compound	case	method	remark	initial-state O 1s core-level shift (CLS) from the mean O binding energy in the defect-free film [eV]	change in the atom's initial-state O 1s binding energy on introducing the defect [eV]
amorphous InGaZnO4 of low density (5.53 g/cm³)	O atom (bonded to 1 In and 2 Ga; 2.97 Å from the defect) at interstitial H (charge +1; as a hydroxyl; nearest metals In at 2.6 Å, Zn at 2.7 Å, In at 2.8 Å, Ga at 3.0 Å and In at 3.1 Å)	DFT (r2SCAN)	not checked against measurements; a learned potential made the glass; without the cell's charged background, about 0.2 eV higher per unit of positive charge; with the core hole its sign may differ	0.08	0.06